Calculated properties

chalcopyrite copper aluminum disulfide (I-42d), Te substitutional on Al, 1-in-8 replacement by mBEEF (remark: doubtful) => total spin moment m_s of the cell 0.905 μ_B
Ba2CaS3 (P-3m1), Sb substitutional on S (next to 3 Ba and 3 Ca), 1-in-12 replacement by PBEsol => total spin moment m_s of the cell 1 μ_B, maximum local spin moment 0.341 μ_B
Ga3Al2PAs4 (P1), neutral As vacancy (site 1 of 4), 30-atom cell by PBEsol (remark: doubtful) => total spin moment m_s of the cell 0.138 μ_B, maximum local spin moment 0.018 μ_B
chalcopyrite zinc silicon phosphide, Na substitutional on Zn, 1-in-8 replacement by r2SCAN => total spin moment m_s of the cell 1 μ_B, maximum local spin moment 0.119 μ_B
In2GaAlN4 (Amm2), neutral In vacancy, 32-atom cell by r2SCAN+D3(BJ)-ATM => total spin moment m_s of the cell 3 μ_B, maximum local spin moment 0.651 μ_B
2H-tin disulfide (P-3m1), Ru substitutional on Sn, 1-in-9 replacement by PBEsol => total spin moment m_s of the cell 0.000 μ_B, maximum local spin moment 0.000 μ_B
LiBeAs (P63mc), neutral vacant As site, calculated in a cell of 72 atoms by r2SCAN => total spin moment m_s of the cell 1 μ_B, maximum local spin moment 0.217 μ_B
inverse spinel magnesium orthotitanate (Imma), N substitutional on O (next to 3 Mg and 1 Ti), 1-in-16 replacement by PBEsol+U => total spin moment m_s of the cell 0.999 μ_B, maximum local spin moment 0.501 μ_B
Fe2ZrO5 (Cmcm), neutral antisite Zr on the Fe sublattice, calculated in a cell of 48 atoms by PBEsol (remark: doubtful: the moment doesn't fit the electron count, so bands are partly filled on this k-mesh) => total spin moment m_s of the cell 4.529 μ_B, maximum local spin moment 3.689 μ_B
K2Li2PbO4 (C2/m), neutral vacant Li site, calculated in a cell of 27 atoms by HLE17 => total spin moment m_s of the cell 1 μ_B, maximum local spin moment 0.734 μ_B
gallium vanadate (Cmcm), Sn substitutional on Ga, 1-in-6 replacement by r2SCAN+D3(BJ) => total spin moment m_s of the cell 1 μ_B, maximum local spin moment 0.226 μ_B
A15 V3Al, Ir substitutional on Al, 1-in-8 replacement by SOGGA (remark: doubtful) => total spin moment m_s of the cell 0.001 μ_B
In6AlP7 (R3m), Pb substituting for In (site 2 of 6), 1 in 18 by HSE06 (remark: doubtful) => total spin moment m_s of the cell 0.500 μ_B, maximum local spin moment 0.058 μ_B
MgSeO4 (I-4), V substituting for Se, 1 in 8 by r2SCAN+rVV10 => total spin moment m_s of the cell 1 μ_B, maximum local spin moment 0.247 μ_B
PdSO4 (C2/c), H substituting for O (site 2 of 2), 1 in 32 by WC => total spin moment m_s of the cell 1 μ_B, maximum local spin moment 0.510 μ_B
As2O3, Si substituting for As (site 2 of 2) in a sheet, 1 in 8 by PBEsol => total spin moment m_s of the cell 1 μ_B, maximum local spin moment 0.136 μ_B
Cr9Li2Si16 (C2), dopant pair: middle by LDA (remark: doubtful: the moment doesn't fit the electron count, so bands are partly filled on this k-mesh) => total spin moment m_s of the cell 1.772 μ_B, maximum local spin moment 0.225 μ_B
CsHSe (R3m), neutral interstitial H, calculated in a cell of 36 atoms by r2SCAN+D3(BJ) => total spin moment m_s of the cell 1 μ_B
Ruddlesden-Popper strontium orthotitanate (I4/mmm), Lu substitutional on Sr, 1-in-10 replacement by DSH (remark: doubtful) => total spin moment m_s of the cell 0.500 μ_B, maximum local spin moment 0.107 μ_B
MgAl2Se4, Cd substitutional on Al in a sheet, 1-in-8 replacement by HSE06 (remark: doubtful) => total spin moment m_s of the cell 0.000 μ_B, maximum local spin moment 0.000 μ_B
YSc7N8 (Fm-3m), neutral vacant Sc site (site 1 of 2), calculated in a cell of 32 atoms by PBEsol (remark: doubtful) => total spin moment m_s of the cell 0.306 μ_B, maximum local spin moment 0.046 μ_B
LiCa2TcH6 (Fm-3m), neutral vacant H site, calculated in a cell of 40 atoms by r2SCAN => total spin moment m_s of the cell 1 μ_B, maximum local spin moment 0.096 μ_B
Sn2OFBr (C2/m), In substituting for Sn, 1 in 12 by HSE06 => total spin moment m_s of the cell 1 μ_B, maximum local spin moment 0.192 μ_B
barium manganite (R3m), N substitutional on O (site 3 of 3), 1-in-18 replacement by r2SCAN (remark: doubtful) => total spin moment m_s of the cell 5 μ_B, maximum local spin moment 2.570 μ_B
Ni2Mo3O8 (P63mc), Cr substituting for Ni (4-fold site), 1 in 4 by PBEsol (remark: doubtful: the moment doesn't fit the electron count, so bands are partly filled on this k-mesh) => total spin moment m_s of the cell 8.755 μ_B, maximum local spin moment 2.490 μ_B
Cd3ZnS3Se (Amm2), Au substituting for Cd (next to 2 S and 2 Se), 1 in 12 by LDA (remark: doubtful: the moment doesn't fit the electron count, so bands are partly filled on this k-mesh) => total spin moment m_s of the cell 0.802 μ_B, maximum local spin moment 0.167 μ_B
UWB4 (Cmmm), neutral vacant W site, calculated in a cell of 24 atoms by HISS (remark: doubtful) => total spin moment m_s of the cell 6.905 μ_B
MgGeP2 (I-42d), Mn substituting for Ge, 1 in 8 by r2SCAN+rVV10 => total spin moment m_s of the cell 3 μ_B, maximum local spin moment 3.212 μ_B
chromium pentafluoride (Pbcm), Cl substitutional on F (site 3 of 4), 1-in-20 replacement by r2SCAN => total spin moment m_s of the cell 4 μ_B, maximum local spin moment 1.011 μ_B
wolframite InTaO4 (P2/c), Pd substituting for Ta, 1 in 4 by r2SCAN+D3(BJ)-ATM => total spin moment m_s of the cell 1 μ_B, maximum local spin moment 0.287 μ_B
Cs2LiMnH6 (P-3), neutral interstitial Mn, calculated in a cell of 30 atoms by PBEsol => total spin moment m_s of the cell 9 μ_B, maximum local spin moment 3.497 μ_B
YVO4 (I41/amd), Pt substituting for V, 16.7% Pt by MS-B86bl => total spin moment m_s of the cell 1.002 μ_B, maximum local spin moment 0.443 μ_B